Computed values

| crystal | space group | system | functional | remark | highest Γ-point phonon frequency [cm⁻¹] |
|---|---|---|---|---|---|
| LiKO | No. 216 | at the lattice parameters of LiAgO | MACE-MPA-0+D3(BJ) (machine-learned potential) | without LO-TO splitting | 414 |